Calculated properties

- tetragonal Ru2Al3 (I4/mmm), V_Ru–Br complex, Br with 4 Ru and 5 Al neighbors, one Al leaving its site to form the antisite Al_Ru, incl. vacancy formation, μ_Br from Br2(g), μ_Ru from pure Ru: r²SCAN+rVV10 on rescaled r²SCAN geometries (remark: not checked against measurements) solution energy E_sol excluding zero-point energy 4.21 eV, solution energy with zero-point vibrational energy (ZPVE) evaluated at the r2SCAN level 4.24 eV
- orthorhombic Ni2Si (Pnma), platinum atom occupying a nickel lattice site (Pt_{Ni}), lowest-energy inequivalent site: RPBE on r²SCAN geometries (remark: not checked against measurements) dissolution energy of Pt with elemental bulk Pt and Ni as reference states 0.05 eV
- Ta4N5 (I4/m), Pt on Ta's site, rich limits set by the pure elements or spontaneous vacancies, ignoring other compounds: RPBE on r²SCAN geometries (remark: not checked against measurements) solution energy of Pt under Ta-rich conditions, relative to bulk Pt 4.98 eV, solution energy of Pt under N-rich conditions, relative to bulk Pt 3.21 eV
- hexagonal Pd2Si (P-62m), potassium atom occupying a silicon lattice site (K_{Si}), most favorable crystallographically distinct site, rich conditions limited only by the pure elements or spontaneous vacancies, no other intermetallics or compounds included: PBEsol on r²SCAN geometries (remark: not checked against measurements) solution energy of K under Pd-rich conditions, relative to bulk K 1.89 eV, solution energy of K under Si-rich conditions, relative to bulk K 4.18 eV
- cubic NbC (Fm-3m), silicon atom occupying a carbon lattice site (Si_{C}), element-rich limits at μi = μi(pure element) or where a vacancy formation energy reaches zero, other compounds neglected: optB86b-vdW on r²SCAN geometries (remark: not checked against measurements) solution energy of Si under Nb-rich conditions, relative to bulk Si 3.07 eV, solution energy of Si under C-rich conditions, relative to bulk Si 3.19 eV
- cubic W (Pm-3n), rhodium in an interstitial position (Rh_{i}): RPBE on r²SCAN geometries (remark: not checked against measurements) dissolution energy of Rh, referenced to bulk Rh 6.33 eV
- hexagonal Ta2AlC (P63/mmc), scandium atom occupying an aluminum lattice site (Sc_{Al}): DFT-r2SCAN (remark: not checked against measurements) dissolution energy of Sc with elemental bulk Sc and Al as reference states 0.68 eV
- vitreous As2Se3, one HF molecule, most favorable site in one cell, center to nearest glass atom 2.96 Å before insertion, shortest contact after insertion 2.20 Å for H–Se: r²SCAN+rVV10 (remark: not checked against measurements; a learned potential made the glass) solution energy (relative to the free gas, negative if bound) -0.56 eV, ΔZPE of dissolution 0.05 eV
- interstitial titanium impurity in amorphous hydrogenated silicon-rich nitride (SiN:H, 13% H), in the 0 charge state, mean over the most stable site of each cell: DD-PBE0 on r²SCAN geometries (remark: not checked against measurements; the glass is a bond-switching model) solution energy relative to a free Ti atom -4.01 eV
- hexagonal MoP (P-6m2), V_Mo–F complex, F coordination: 2 Mo + 4 P, incl. E_f(V_Mo) vs. elemental Mo, F source: HF, H2 released: RPBE on rescaled r²SCAN geometries (remark: not checked against measurements) solution energy E_sol excluding zero-point energy 4.07 eV, solution energy with zero-point vibrational energy (ZPVE) evaluated at the r2SCAN level 4.03 eV
- hexagonal TaN (P-6m2), antimony atom occupying a tantalum lattice site (Sb_{Ta}), element-rich limits at μi = μi(pure element) or where a vacancy formation energy reaches zero, other compounds neglected: RPBE on r²SCAN geometries (remark: not checked against measurements) solution energy of Sb under Ta-rich conditions, relative to bulk Sb 5.52 eV, solution energy of Sb under N-rich conditions, relative to bulk Sb 3.63 eV
- trigonal Ni2Al3 (P-3m1), magnesium atom occupying a nickel lattice site (Mg_{Ni}), element-rich limits at μi = μi(pure element) or where a vacancy formation energy reaches zero, other compounds neglected: PBEsol on r²SCAN geometries (remark: not checked against measurements) solution energy of Mg under Ni-rich conditions, relative to bulk Mg 2.69 eV, solution energy of Mg under Al-rich conditions, relative to bulk Mg 1.13 eV